Simulation summary

- trigonal NiCu$_{2}$O$_{2}$ (space group P$\bar{3}$m1): CHGNet 0.3.0 (machine-learned potential) (remark: doubtful: it relaxed to a cell whose proportions differ from the given one's by over 8%) lowest optical phonon at the zone centre (negative if imaginary) -98.57 cm⁻¹
- rhombohedral Al$_{2}$Ga$_{3}$P$_{3}$Sb$_{2}$ (space group R3m): r2SCAN lowest optical phonon at the zone centre (negative if imaginary) 42.13 cm⁻¹, mean lattice thermal conductivity at 300 K 20.16 W/(m K), lattice thermal conductivity across the c axis at 300 K 24.54 W/(m K), mean lattice thermal conductivity at 300 K with a single isotope of each element 20.64 W/(m K)
- rhombohedral Ge$_{3}$Si$_{7}$ (space group R3m): MACE-MPA-0 (machine-learned potential) lowest optical phonon at the zone centre (negative if imaginary) 60.61 cm⁻¹
- orthorhombic MgCdSTe (space group Pmm2): PBEsol lowest optical phonon at the zone centre (negative if imaginary) 50.11 cm⁻¹
- rhombohedral GaIn$_{3}$Te$_{2}$Se$_{2}$ (space group R3m): rVV10 lowest optical phonon at the zone centre (negative if imaginary) 18.51 cm⁻¹
- rhombohedral InK$_{2}$CsCl$_{6}$ (space group R3), -2% biaxial strain in the (0001) plane: r2SCAN lowest optical phonon at the zone centre (negative if imaginary) 37.02 cm⁻¹, mean electronic relative permittivity 2.414, long-wavelength refractive index (mean over directions) 1.554, birefringence (extraordinary less ordinary index) 0.000
- L10 CuAu, +2% uniaxial strain along [110], other dimensions held: PBEsol lowest optical phonon at the zone centre (negative if imaginary) 133.9 cm⁻¹
- monoclinic AuK$_{4}$Br$_{2}$Cl (space group P2/m): PBEsol lowest optical phonon at the zone centre (negative if imaginary) 34.12 cm⁻¹, mean electronic relative permittivity 2.883, long-wavelength refractive index (mean over directions) 1.698
- orthorhombic OsTi$_{3}$ (space group Immm): MACE-MPA-0 (machine-learned potential) lowest optical phonon at the zone centre (negative if imaginary) 142.8 cm⁻¹
- trigonal TiTa$_{2}$Si$_{2}$C$_{5}$ (space group P3m1), -3% biaxial strain in the (11-20) plane: PET-OMAD-S (machine-learned potential) lowest optical phonon at the zone centre (negative if imaginary) 60.81 cm⁻¹
- Ti6Al2C (space group P-62m): PBEsol lowest optical phonon at the zone centre (negative if imaginary) 110.2 cm⁻¹, resistivity from phonons at 300 K (in the basal plane) 187.7 μΩ cm, resistivity from phonons at 300 K (along c) 21.63 μΩ cm, electron-phonon coupling constant λ 0.348, electrons' mean free path at 300 K 2.953 nm
- rhombohedral RbBrF$_{2}$ (space group R$\bar{3}$m), -0.75% biaxial strain in the (0001) plane: r2SCAN+D3(BJ) lowest optical phonon at the zone centre (negative if imaginary) 69.62 cm⁻¹, mean electronic relative permittivity 2.138, long-wavelength refractive index (mean over directions) 1.462, birefringence (extraordinary less ordinary index) 0.205
- LaLu2Zn (space group P4mm): HSE06 lowest optical phonon at the zone centre (negative if imaginary) 69.11 cm⁻¹
- Hg3SSeTe (space group Imm2): r2SCAN lowest optical phonon at the zone centre (negative if imaginary) 11.85 cm⁻¹
- hexagonal Al$_{3}$AuY$_{3}$Si$_{2}$ (space group P$\bar{6}$2m): PET-OMat-S (machine-learned potential) lowest optical phonon at the zone centre (negative if imaginary) 87.40 cm⁻¹
- tetragonal Co$_{2}$CaSi$_{2}$ (space group I4/mmm): PET-MAD-S 1.6 (machine-learned potential) lowest optical phonon at the zone centre (negative if imaginary) 212.8 cm⁻¹
- A15 RhNb$_{3}$, +1.5% biaxial strain in the (001) plane: PBEsol lowest optical phonon at the zone centre (negative if imaginary) 99.82 cm⁻¹
- rhombohedral KHBr$_{2}$ (space group R$\bar{3}$m), -3.6% uniaxial strain along [1-100]: PBEsol lowest optical phonon at the zone centre (negative if imaginary) 52.86 cm⁻¹
- Hf3CO2 (space group Immm), +2% biaxial strain in the (001) plane: r2SCAN lowest optical phonon at the zone centre (negative if imaginary) 29.16 cm⁻¹
- KTiF5 (space group Immm): r2SCAN lowest optical phonon at the zone centre (negative if imaginary) 18.73 cm⁻¹, mean electronic relative permittivity 2.023, long-wavelength refractive index (mean over directions) 1.422
- Sc$_{2}$CF$_{2}$ MXene, on the lattice of In2CF2: rVV10 lowest optical phonon at the zone centre (negative if imaginary) 117.4 cm⁻¹
- tetragonal CuY$_{2}$La (space group P4mm): BEEF-vdW lowest optical phonon at the zone centre (negative if imaginary) 87.31 cm⁻¹
- orthorhombic ScLaO$_{3}$ (space group Imma): PBEsol lowest optical phonon at the zone centre (negative if imaginary) 65.29 cm⁻¹
- trigonal ZrHfSe$_{2}$Te$_{2}$ (space group P$\bar{3}$m1), +1% biaxial strain in the (0001) plane, other dimensions held: rVV10 lowest optical phonon at the zone centre (negative if imaginary) 20.99 cm⁻¹